DFT results

At the r2SCAN+D3(BJ)-ATM level, GaAl₃As₄ (gallium aluminum arsenide) in Amm2 ([100] axis strained uniaxially by -1.5%) shows a mean atomic volume of 22.4 Å^3/atom.